HSE predicts that nickel replacing silicon in zinc-blende SiGe (an ordered alloy, net spin 2 μB at charge 0 and 1 μB at charge -1) (remark: the same atoms are lower as another defect; the spin is unsure; from an extrapolated curve; such barriers missed their lab check, and real ones can be far lower) has a hole capture barrier E_b (classical, CCD, initial charge state q = -1) of 0.12 eV.

HISS gives technetium replacing hafnium in monoclinic hafnium oxide in P21/c (net spin 1 μB at charge +2 and 2 μB at charge +1) (remark: the host also self-traps holes; such barriers missed their lab check, and real ones can be far lower) a hole capture barrier E_b (classical, CCD, initial charge state q = +1) of 0.01 eV and an E_b (Marcus), hole capture, q = +1 of 0.00 eV.

HSE gives a silicon self-interstitial in 4H-silicon carbide (net spin 0 μB at charge +4 and 1 μB at charge +3, in a metastable form at charge +3) (remark: one charge is never the lowest (negative U); an unsure charge correction; from an extrapolated curve; such barriers missed their lab check, and real ones can be far lower) a classical electron capture barrier at charge +4 from the configuration coordinate diagram of 1.44 eV, a Marcus barrier for conduction-band electron capture by the +4 charge state of 1.13 eV and an E_b (Marcus), hole capture, q = +3 of 2.29 eV.

DD-r²SCAN predicts that Te on O's site in monoclinic ZrO2 in P21/c (on the O site with 3 Zr neighbours at a mean 2.09 Å, net spin 1 μB at charge +3 and 0 μB at charge +2, in a metastable form at charge +3) (remark: it has rearranged away from the named sites; one charge is never the lowest (negative U); the host also self-traps holes; such barriers missed their lab check, and real ones can be far lower) has a hole capture barrier E_b (classical, CCD, initial charge state q = +2) of 0.69 eV and an E_b (Marcus), hole capture, q = +2 of 0.50 eV.

HSE predicts that chromium replacing gallium in wurtzite gallium nitride (net spin 2 μB at charge +1 and 3 μB at charge 0) (remark: from an extrapolated curve; such barriers missed their lab check, and real ones can be far lower) has a classical electron capture barrier at charge +1 from the configuration coordinate diagram of 0.06 eV.

HSE gives a pair made of hydrogen in an interstitial position and a substitutional tin dopant in diamond cubic silicon in Fd-3m (net spin 0 μB at charge +1 and 1 μB at charge 0, in a metastable form at charge 0) (remark: one charge is never the lowest (negative U); from an extrapolated curve; such barriers missed their lab check, and real ones can be far lower) a classical electron capture barrier at charge +1 from the configuration coordinate diagram of 0.01 eV.

DD-r²SCAN predicts that a pair made of hydrogen in an interstitial position and magnesium replacing silicon in alpha-quartz silica (net spin 0 μB at charge +1 and 1 μB at charge 0, in a metastable form at charge +1) (remark: it has rearranged away from the named sites; a lower electronic state was found; one vibration describes it poorly; from an extrapolated curve; such barriers missed their lab check, and real ones can be far lower) has a classical electron capture barrier at charge +1 from the configuration coordinate diagram of 0.35 eV.

r²SCAN gives niobium replacing silicon in β-silicon nitride (net spin 1 μB at charge -2 and 0 μB at charge -3) (remark: one charge is never the lowest (negative U); one vibration describes it poorly; one charge would lose its carrier to a band; such barriers missed their lab check, and real ones can be far lower) a classical electron capture barrier at charge -2 from the configuration coordinate diagram of 0.86 eV, a Marcus barrier for conduction-band electron capture by the -2 charge state of 0.38 eV and an E_b (Marcus), hole capture, q = -3 of 2.40 eV.

r²SCAN predicts that arsenic replacing oxygen in β-gallium oxide (on the O site with 3 Ga neighbours at a mean 1.91 Å, net spin 1 μB at charge +2 and 0 μB at charge +1, in a metastable form at charge +1) (remark: one charge is never the lowest (negative U); the host also self-traps holes; such barriers missed their lab check, and real ones can be far lower) has a hole capture barrier E_b (classical, CCD, initial charge state q = +1) of 0.05 eV and an E_b (Marcus), hole capture, q = +1 of 0.04 eV.

HSE predicts that an oxygen vacancy defect in alpha-alumina in R-3c (net spin 1 μB at charge +1 and 0 μB at charge 0) (remark: such barriers missed their lab check, and real ones can be far lower) has a classical electron capture barrier at charge +1 from the configuration coordinate diagram of 1.15 eV, a Marcus barrier for conduction-band electron capture by the +1 charge state of 0.87 eV, a hole capture barrier E_b (classical, CCD, initial charge state q = 0) of 0.90 eV and an E_b (Marcus), hole capture, q = 0 of 0.87 eV.

DD-r²SCAN gives Ga on Zn's site next to a vacancy of O in InGaZnO4 in P2/m (with its cations ordered, on the O site with 2 Ga + 2 Zn neighbours at a mean 1.99 Å, net spin 1 μB at charge +2 and 0 μB at charge +1, in a metastable form at charge +2) (remark: one charge is never the lowest (negative U); the pair isn't bound at some charges; such barriers missed their lab check, and real ones can be far lower) a classical electron capture barrier at charge +2 from the configuration coordinate diagram of 0.12 eV, a Marcus barrier for conduction-band electron capture by the +2 charge state of 0.04 eV, a hole capture barrier E_b (classical, CCD, initial charge state q = +1) of 0.19 eV and an E_b (Marcus), hole capture, q = +1 of 0.21 eV.

r²SCAN gives W on Hf's site in HfZrO4 in Pc (net spin 0 μB at charge +2 and 1 μB at charge +1) (remark: the host also self-traps holes; such barriers missed their lab check, and real ones can be far lower) a hole capture barrier E_b (classical, CCD, initial charge state q = +1) of 0.80 eV and an E_b (Marcus), hole capture, q = +1 of 0.73 eV.